Relaxed structures from a DFT study of the reaction WOCl4* + Si* → WOCl3* + SiCl* on Si-terminated tetragonal WSi2(112) precovered with 12.1 O per nm²

They can include metastable forms and reference structures, such as a clean host or a free molecule. Learned potentials proposed many of the starting structures, and made any amorphous part.

A slab (O15Si60W24), relaxed in rev-vdW-DF2 with the first 48 atoms held:
99
Lattice="12.8777 0 0 -3.2607 9.6582 0 0 0 27.5" pbc="T T F"
Si 3.079 3.092 6
Si 9.518 3.092 6
Si -0.154 6.311 6
Si 6.285 6.311 6
Si 3.051 9.531 6
Si 9.49 9.531 6
Si 5.51 2.3 6.67
Si 11.949 2.3 6.67
Si 2.276 5.519 6.67
Si 8.715 5.519 6.67
Si -0.957 8.739 6.67
Si 5.482 8.739 6.67
W 1.479 1.485 7.322
W 7.918 1.485 7.322
W 4.685 4.705 7.322
W 11.124 4.705 7.322
W 1.451 7.924 7.322
W 7.89 7.924 7.322
Si 3.887 0.671 7.973
Si 10.326 0.671 7.973
Si 0.654 3.89 7.973
Si 7.093 3.89 7.973
Si 3.86 7.109 7.973
Si 10.299 7.109 7.973
Si 3.085 3.098 8.643
Si 9.524 3.098 8.643
Si -0.148 6.317 8.643
Si 6.29 6.317 8.643
Si 3.057 9.537 8.643
Si 9.496 9.537 8.643
W 5.493 2.283 9.294
W 11.932 2.283 9.294
W 2.26 5.503 9.294
W 8.699 5.503 9.294
W -0.973 8.722 9.294
W 5.465 8.722 9.294
Si 1.462 1.468 9.946
Si 7.901 1.468 9.946
Si 4.668 4.688 9.946
Si 11.107 4.688 9.946
Si 1.435 7.907 9.946
Si 7.874 7.907 9.946
Si 3.893 0.676 10.616
Si 10.332 0.676 10.616
Si 0.66 3.896 10.616
Si 7.099 3.896 10.616
Si 3.866 7.115 10.616
Si 10.304 7.115 10.616
W 9.506 3.089 11.199
W -0.141 6.298 11.19
W 9.491 9.573 11.25
W 6.287 6.317 11.289
W 3.081 9.544 11.296
W 3.093 3.11 11.46
Si 5.534 2.291 11.985
Si 11.84 2.269 12.007
Si 2.194 5.458 11.98
Si 8.723 5.567 12.019
Si 5.513 8.636 11.965
Si -1.006 8.744 11.965
Si 11.185 4.732 12.493
Si 1.441 7.913 12.53
Si 1.62 1.425 12.65
Si 7.948 1.558 12.59
Si 4.781 4.663 12.586
Si 8.083 8.059 12.71
W 3.945 0.543 13.124
W 10.171 0.736 13.149
W 7.205 3.895 13.096
W 3.713 7.059 13.148
W 10.42 7.09 13.136
W 0.515 3.795 13.285
Si 3.185 9.37 13.774
Si 6.311 5.857 14.202
Si 3.29 3.059 14.314
O 4.619 5.511 14.251
O 2.431 1.591 14.369
Si 1.837 5.813 14.445
Si -0.594 5.817 14.488
Si -0.639 8.374 14.476
Si 5.963 8.738 14.596
O 5.608 0.801 14.711
O -0.145 2.609 14.718
Si 6.19 2.459 14.893
O 9.049 4.143 14.943
O 2.205 4.192 14.941
O 4.292 8.647 14.878
Si 11.618 1.377 15.091
O 6.466 7.237 15.113
Si 9.149 2.422 15.155
Si 9.85 5.644 15.18
O 4.607 2.951 15.323
Si 9.867 8.277 15.421
O 12.342 0.035 15.791
O 7.585 2.174 15.828
O -1.499 5.262 15.787
O -1.419 8.627 15.93
O 10.462 2.084 16.134
O 9.272 6.873 16.186
